DFT results

* RbCl (Pm-3m), (110) surface, 8.2 Å film: PBE+D3(BJ) (remark: doubtful: it includes the strain energy of another functional's geometry) E<sub>surf</sub> 0.3 J m⁻²
* scheelite SrWO<sub>4</sub> (I4<sub>1</sub>/a), (001) surface plane, slab thickness = 8.9 Å: PET-MAD-S 1.6 (machine-learned potential) E<sub>surf</sub> 0.5 J m⁻²
* Ni2Ge (P63/mmc), (10-10) surface, 14.0 Å film: PBE E<sub>surf</sub> 1.5 J m⁻²
* Al2 Co1 Pt1 (P2<sub>1</sub>), (001) surface plane, slab thickness = 4.7 Å: MACE-MPA-0 (machine-learned potential) E<sub>surf</sub> 1.7 J m⁻²
* ZrTiC2 (Pmmn), (010) surface, 6.8 Å film: r2SCAN (remark: doubtful: it includes the strain energy of another functional's geometry) E<sub>surf</sub> 1.6 J m⁻²
* Bi1 Cl1 Se1 (Pnma), (001) surface plane, slab thickness = 11.7 Å: LDA (remark: doubtful: it includes the strain energy of another functional's geometry) E<sub>surf</sub> 0.1 J m⁻²
* Ca2 N1 (R-3m), (11-20) surface plane, slab thickness = 5.3 Å: CHGNet 0.3.0 (machine-learned potential) E<sub>surf</sub> 0.6 J m⁻²
* Au (Im-3m), (110) surface, 9.2 Å film: MACE-MPA-0 (machine-learned potential) E<sub>surf</sub> 0.7 J m⁻² [experimental value: Au (Fm-3m): mean surface energy 1.4 J/m² (solid-vapor)]
* CaNiZnP2 (I-4m2), (100) surface, 3.9 Å film: PBE+rVV10L (remark: doubtful: it includes the strain energy of another functional's geometry) E<sub>surf</sub> 0.9 J m⁻²
* Ga1 In1 N4 Sc2 (P2<sub>1</sub>/m), (010) surface plane, slab thickness = 4.7 Å: r2SCAN (remark: doubtful: it includes the strain energy of another functional's geometry) E<sub>surf</sub> 2.4 J m⁻²
* corundum-type In<sub>2</sub>O<sub>3</sub> (R-3c), (0001) surface plane, slab thickness = 4.8 Å: r²SCAN+D4 E<sub>surf</sub> 1.5 J m⁻²
* Ir4 Pt1 (I4/m), (110) surface plane, slab thickness = 12.9 Å: LDA (remark: doubtful: it includes the strain energy of another functional's geometry) E<sub>surf</sub> 3.8 J m⁻²
* N2 Ta1 W1 (P3m1), (11-20) surface plane, slab thickness = 6.1 Å: PET-OMat-S (machine-learned potential) E<sub>surf</sub> 1.0 J m⁻²
* Al2 As1 Sb1 (R3m), (11-20) surface plane, slab thickness = 10.5 Å: LDA (remark: doubtful: it includes the strain energy of another functional's geometry) E<sub>surf</sub> 0.8 J m⁻²
* As1 Cl1 Ga2 (Pmn2<sub>1</sub>), (100) surface plane, slab thickness = 6.0 Å: r2SCAN (remark: doubtful: it includes the strain energy of another functional's geometry) E<sub>surf</sub> 0.3 J m⁻²
* TiTaNb2C4 (P4mm), (110) surface, 4.4 Å film: PET-MAD-S 1.6 (machine-learned potential) E<sub>surf</sub> 1.9 J m⁻²
* CuZn2As2O8 (P-1), (001) surface, 18.8 Å film: PBE+D3(BJ) (remark: doubtful: it includes the strain energy of another functional's geometry) E<sub>surf</sub> 0.5 J m⁻²
* N2 O1 Ti2 (Cmc2<sub>1</sub>), (010) surface plane, slab thickness = 6.0 Å: LDA (remark: doubtful: it includes the strain energy of another functional's geometry) E<sub>surf</sub> 1.6 J m⁻²
* In1 N3 Sc2 (C2/m), (100) surface plane, slab thickness = 9.6 Å: PBEsol E<sub>surf</sub> 2.1 J m⁻²
* rock-salt NaBr (Fm-3m), (110) surface plane, slab thickness = 6.3 Å: r2SCAN E<sub>surf</sub> 0.3 J m⁻² [experimental value: NaBr (Fm-3m): surface energy 0.178 J/m² ((001) face, extrapolated to 0 K, cleavage or contact angle)]
* Ir1 Pt1 Si2 (Pmn2<sub>1</sub>), (100) surface plane, slab thickness = 7.1 Å: PBEsol E<sub>surf</sub> 2.2 J m⁻²
* As1 I1 Mg2 (R3m), (11-20) surface plane, slab thickness = 11.0 Å: PBEsol E<sub>surf</sub> 0.4 J m⁻²
* Ba1 Pt1 Sb1 (P-6m2), (11-20) surface plane, slab thickness = 11.5 Å: PET-MAD-S 1.6 (machine-learned potential) E<sub>surf</sub> 0.8 J m⁻²
* O5 Sc2 Sn1 (Cmcm), (001) surface plane, slab thickness = 15.7 Å: rigid-ion Morse (force field) E<sub>surf</sub> 1.4 J m⁻²